Calculated properties

| compound | space group | theory | bulk modulus B<sub>0</sub> [GPa] |
|---|---|---|---|
| trigonal AcCuTeO<sub>6</sub> | P312 | PBEsol | 129 |
| tetragonal Fr<sub>4</sub>HfTe<sub>4</sub> | I-42m | PBEsol | 13 |
| monoclinic Mg<sub>4</sub>SnTe<sub>4</sub>Se | Cm | PET-OMat-S (machine-learned potential) | 30 |
| rhombohedral InAl<sub>2</sub>B<sub>2</sub>As<sub>5</sub> | R3m | PET-OMAD-S+D3(BJ) (machine-learned potential) | 81 |
| Ba6PtNi | P-31c | PBEsol | 15 |
| Sc3O | P6322 | PBEsol | 90 |
| SrRu2O6 | P63/mcm | PBEsol | 101 |
| orthorhombic NbVAu | Cmmm | HSE06 | 192 |
| orthorhombic Sr<sub>2</sub>Zn<sub>3</sub>O<sub>5</sub> | Immm | PBEsol | 120 |
| tetragonal Sc<sub>8</sub>TeS<sub>3</sub> | I4mm | PET-MAD-S 1.6 (machine-learned potential) | 62 |
| hexagonal CsZnAs | P-6m2 | PET-OMat-S (machine-learned potential) | 26 |
| tetragonal Ca<sub>4</sub>Mg<sub>5</sub>Sc | P4/mmm | PBEsol | 30 |
| hexagonal Ti<sub>2</sub>W<sub>2</sub>AlC<sub>3</sub> | P6<sub>3</sub>mc | HSE06 | 246 |
| Fe6Co2Pt | Immm | PET-OMat-S (machine-learned potential) | 177 |
| triclinic Cd<sub>2</sub>SnGeP<sub>3</sub>As | P1 | r2SCAN | 66 |
| monoclinic NaLi<sub>3</sub>Cu<sub>2</sub>As<sub>2</sub> | Pm | PBEsol | 41 |